Crystal & Symmetry & Theory & Result \\
\hline
orthorhombic K2NaInAs2 & Ibam, orthorhombic & r2SCAN+rVV10 & hole effective mass along a 0.60 m_e; m*_h,∥c 1.3 m_e \\
orthorhombic Na4H2O & Pbam, orthorhombic & r²SCAN & m*_h,∥c 1.0 m_e \\
CsVS2 & C2/c & r2SCAN+rVV10 & m*_h,∥c 1.9 m_e; effective mass of holes normal to the (100) plane 11 m_e \\
orthorhombic Mg3ZnO4 & Pmmm, orthorhombic & r²SCAN & m_h* along b 0.86 m_e; m*_h,∥c 2.6 m_e; hole effective mass along a 4.4 m_e \\
PbBiBS4 & P21 & r2SCAN+rVV10 & hole effective mass along a 0.88 m_e; m_h* along b 2.0 m_e; effective mass of holes along c* 6.3 m_e \\
orthorhombic CsCuHgF6 & Imma, orthorhombic & r²SCAN & m_h* along b 1.2 m_e; m*_h,∥c 4.6 m_e; hole effective mass along a 7.2 m_e \\
trigonal Rb3AcBi2O6 & P-3m1, trigonal & r²SCAN & effective mass of holes in the a–b plane 2.1 m_e; m*_h,∥c 2.5 m_e \\
triclinic NdCuW2O8 & P-1, triclinic & r²SCAN & hole effective mass at 9° from the b axis 2.7 m_e; hole effective mass at 4° from the a* axis 3.9 m_e; effective hole mass along a direction tilted 11° from the c axis 13 m_e \\
hexagonal Rb3Se2S & P-62m, hexagonal & r2SCAN+rVV10 & effective mass of holes in the a–b plane 8.7 m_e; m*_h,∥c 1.2 m_e \\
monoclinic Ca3Fe2Ga2O10 & Pc, monoclinic & r2SCAN+U & m_h* along b 0.92 m_e; hole effective mass along a 1.1 m_e; effective mass of holes along c* 3.0 m_e \\
monoclinic CuPSe4 & C2/c, monoclinic & r2SCAN+rVV10 & effective hole mass along a direction tilted 7° from the c axis 1.3 m_e; m_h* along b 1.8 m_e; hole effective mass at 7° from the a* axis 5.2 m_e \\
rhombohedral RbNiPO4 & R-3, rhombohedral & r2SCAN+U & effective mass of holes in the a–b plane 5.1 m_e \\